Computed values

With r2SCAN, we obtain for SnZrHf2 in P4/mmm a ΔE_f of -0.30 eV atom⁻¹.
Calculations on RhCo2V2 in P4/mbm with r2SCAN yield a ΔE_f of -0.13 eV atom⁻¹.
Calculations on NbNi4Cu3O12 in Cm with r²SCAN+U yield a ΔE_f of -1.14 eV atom⁻¹.
With r²SCAN+rVV10, we obtain for Pb2As2Po5 in P-3m1 a ΔE_f of -0.07 eV atom⁻¹.
With r²SCAN+rVV10, we obtain for BeSe2O5 in P-1 a ΔE_f of -1.33 eV atom⁻¹.
Calculations on Mg8Au2In3 in Cmmm with r2SCAN yield a ΔE_f of -0.27 eV atom⁻¹.
Calculations on Sn3TiLa in P6_3/mmc with r2SCAN yield a ΔE_f of -0.59 eV atom⁻¹.
With r2SCAN, we obtain for YRuIn3 in Pm-3m a ΔE_f of -0.42 eV atom⁻¹.
Calculations on α-Hf with r2SCAN yield a ΔE_f of 0.00 eV atom⁻¹.
With r²SCAN+rVV10, we obtain for C8H8Cu2N8 in P2_1/c a ΔE_f of 0.07 eV atom⁻¹.
With r²SCAN+rVV10, we obtain for Sr3SnH2 in Cmcm a ΔE_f of -0.72 eV atom⁻¹.
Calculations on Pd2Co in I4/mmm with r2SCAN yield a ΔE_f of -0.03 eV atom⁻¹.
Calculations on FeMnNb2 in Fm-3m with r2SCAN yield a ΔE_f of 0.06 eV atom⁻¹.
With r²SCAN+rVV10, we obtain for ZnCaBaP2 in Cmc2_1 a ΔE_f of -1.08 eV atom⁻¹.
Calculations on MgNiO2H2Cl2 in P3m1 with r²SCAN+U+rVV10 yield a ΔE_f of -1.57 eV atom⁻¹.
With r²SCAN+rVV10, we obtain for CdNa2GeSe4 in C2 a ΔE_f of -0.83 eV atom⁻¹.
Calculations on Y2Zr3Rh2 in C2/m with r2SCAN yield a ΔE_f of -0.51 eV atom⁻¹.
Calculations on NbAlSr4O8 in P2_1/c with r2SCAN yield a ΔE_f of -3.20 eV atom⁻¹.
Calculations on SnTiFe2 in P4/mmm with r2SCAN yield a ΔE_f of -0.08 eV atom⁻¹.
With r2SCAN, we obtain for CuHf6As2 in P-62m a ΔE_f of -0.65 eV atom⁻¹.
Calculations on CrCo2InC in P4/mmm with r2SCAN yield a ΔE_f of 0.10 eV atom⁻¹.
With r2SCAN, we obtain for BiRbF4 in Pmmn a ΔE_f of -2.75 eV atom⁻¹.
With r²SCAN+rVV10, we obtain for TlSbSe2 in P21/m a ΔE_f of -0.39 eV atom⁻¹.
Calculations on YZr2P3 in Immm with r2SCAN yield a ΔE_f of -1.62 eV atom⁻¹.
With r2SCAN, we obtain for Mn2FeAl in Pmmm a ΔE_f of -0.16 eV atom⁻¹.
Calculations on Y3Ir2 in R-3 with r2SCAN yield a ΔE_f of -0.82 eV atom⁻¹.
With r2SCAN, we obtain for Rb2TlIrO4 in I-4m2 a ΔE_f of -1.13 eV atom⁻¹.
With r²SCAN+rVV10, we obtain for KHgAlBr4 in Imma a ΔE_f of -1.24 eV atom⁻¹.
With r2SCAN, we obtain for AuMg4Ba in Pmma a ΔE_f of -0.32 eV atom⁻¹.
With r2SCAN, we obtain for FeGd4O4Se4 in C2/m a ΔE_f of -2.56 eV atom⁻¹.
With r²SCAN+rVV10, we obtain for GaScAg2Se4 in I-4 a ΔE_f of -0.80 eV atom⁻¹.
Calculations on Y2Fe2Co15 in R-3m with r2SCAN yield a ΔE_f of -0.09 eV atom⁻¹.